| crystal | case | functional | remark | dissociation energy at 0 K [eV] |
|---|---|---|---|---|
| gas-phase dissociation Mo(PMe3)2⁺ → Mo(PMe3) + PMe3⁺ | - | ωB97M-V//ωB97X-D3(BJ) | not checked against measurements; a ground state's spin is unsure | 4.85 |
| the gas-phase dissociation GaMe3(PMe3)⁺ → GaMe2(PMe3)⁺ + CH3 | - | ωB97M-V//ωB97X-D3(BJ) | not checked against measurements | 0.39 |
| gas-phase dissociation HfCp2(OH)2⁻ → HfCp2(OH) + OH⁻ | - | ωB97M-V//ωB97X-D3(BJ) | not checked against measurements; more diffuse functions might bind the anion more; the ion is at best metastable | 2.63 |
| gas-phase dissociation Bi(OtBu)⁺ → Bi⁺ + OtBu | - | ωB97M-V//ωB97X-D3(BJ) | not checked against measurements; an atom's spin-orbit lowering may be too small | 2.22 |
| gas-phase dissociation Si(O)MeCl⁺ → Si(O)Me⁺ + Cl | - | ωB97M-V//ωB97X-D3(BJ) | not checked against measurements | 2.65 |
| the gas-phase dissociation Ru(iPrCp)⁺ → Ru⁺ + iPrCp | - | ωB97M-V//ωB97X-D3(BJ) | not checked against measurements; an atom's spin-orbit lowering may be too small | 4.69 |
| gas-phase dissociation AsCl2(NHMe)⁺ → AsCl2 + NHMe⁺ (rearranged) | - | ωB97M-V//ωB97X-D3(BJ) | not checked against measurements; the ion is at best metastable | -0.25 |
| cleavage of an isolated V(OH)⁺ ion into OH⁺ and a neutral vanadium atom | - | ωB97M-V//ωB97X-D3(BJ) | not checked against measurements; a ground state's spin is unsure | 10.55 |
| gas-phase dissociation AlMe3(PH3)⁻ → AlMe3⁻ + PH3 | - | ωB97M-V//ωB97X-D3(BJ) | not checked against measurements; the ion is at best metastable; a dipole-bound anion wouldn't show in this basis | 0.32 |
| C2H4 neutral loss (LaCl3(C2H4)⁻ → LaCl3⁻, gas phase) | - | ωB97M-V//ωB97X-D3(BJ) | not checked against measurements | 1.09 |
| gas-phase dissociation Si(GeH3)(OMe)3⁻ → Si(OMe)3⁻ + GeH3 | - | ωB97M-V//ωB97X-D3(BJ) | not checked against measurements; the ion is at best metastable | 1.22 |
| gas-phase reaction RuO2F2⁻ → RuOF2⁻ + O | - | ωB97M-V//ωB97X-D3(BJ) | not checked against measurements; unsure, as CCSD(T) disagrees | 4.14 |
| gas-phase dissociation Si(NMe2)2(OH)⁻ → Si(NMe2)2 + OH⁻ | - | ωB97M-V//ωB97X-D3(BJ) | not checked against measurements | 2.82 |
| the gas-phase dissociation SO2(OH)⁺ → SO(OH)⁺ + O | - | ωB97M-V//ωB97X-D3(BJ) | not checked against measurements | 2.92 |
| gas-phase reaction SiCl4⁻ → SiCl3 + Cl⁻ | - | ωB97M-V//ωB97X-D3(BJ) | not checked against measurements | 1.81 |
| neutral loss of TaClBr3 from rearranged gaseous TaCl2Br3⁺ yielding Cl⁺ | - | ωB97M-V//ωB97X-D3(BJ) | not checked against measurements | 7.00 |
| gas-phase elimination of atomic bromine from SnBr4⁺ yielding SnBr3⁺ | - | ωB97M-V//ωB97X-D3(BJ) | not checked against measurements | 0.87 |
| gas-phase dissociation TeMeCl⁺ → TeCl⁺ + CH3 | - | ωB97M-V//ωB97X-D3(BJ) | not checked against measurements | 2.78 |
| gas-phase dissociation InF3(SMe2)⁻ → InF2(SMe2) + F⁻ | - | ωB97M-V//ωB97X-D3(BJ) | not checked against measurements | 2.79 |
| ReH4⁺ → H⁺ + ReH3 in the gas phase | - | ωB97M-V//ωB97X-D3(BJ) | not checked against measurements; a ground state's spin is unsure | 8.09 |
| gas-phase dissociation IrCp(CO)(PH3)⁻ → Ir(CO)(PH3) + Cp⁻ | - | ωB97M-V//ωB97X-D3(BJ) | not checked against measurements; the ion is at best metastable; a dipole-bound anion wouldn't show in this basis | 1.83 |
| gas-phase dissociation Mg(iPr)Cl⁺ → Mg(iPr)⁺ + Cl | - | ωB97M-V//ωB97X-D3(BJ) | not checked against measurements | 3.12 |
| the gas-phase dissociation Sb2⁺ → Sb⁺ + Sb | parent molecule: diantimony | ωB97M-V//ωB97X-D3(BJ) | not checked against measurements; an atom's spin-orbit lowering may be too small | 2.87 |
| the gas-phase dissociation ZnH(NMe2)⁻ → ZnH⁻ + NMe2 | - | ωB97M-V//ωB97X-D3(BJ) | not checked against measurements; the ion is at best metastable | 1.87 |